GGA-PBEsol gives trigonal Sc₃YIn₂Ga₃N₉ [P31m, no. 157] (-3% uniaxial strain parallel to [11̄00]) a cell volume per atom of 11.1 Å3/atom.
SevenNet-l3i5 (machine-learned potential) gives cubic PbNdZnTaO₆ [F4̄3m, no. 216] (remark: without LO-TO splitting) an ω_max(Γ) of 813 1/cm.
MACE-MPA-0+D3(BJ) (machine-learned potential) gives wurtzite boron arsenide [P6₃mc, no. 186] a C44 of 67.26 GPa.
rev-vdW-DF2 gives hexagonal Mn₂BiP₂ [P6₃/mmc, no. 194] an E_form of 0.11 eV per atom.